DFT results

When C2H10F10N2Np2 in C2/c, no. 15 is calculated with r²SCAN+rVV10, the Np-site μ_spin magnitude (incl. SOC) is 2.47 μ_B and the net spin moment with SOC is 2.87 μB per formula unit.